DFT results

NaHgPO₄ in Cmcm, sulfur-on-oxygen substitution (site 2 of 2), 1-in-16 replacement | SevenNet-l3i5 (machine-learned potential) | substitutional energy 2.5 eV